First-principles data

Mg₂CdZnO₄ (space group P4/mmm), uniaxial strain ∥ [110]: -2%
functional: PET-OMat-S (machine-learned potential)
strain energy per atom: 2.932 meV per atom
uniaxial stress (tension positive): -4.277 GPa

IrTi (space group Pm-3m)
functional: PW91
mean density of states in a window of roughly ±0.2 eV centred on EF: 1.722 states/eV per atom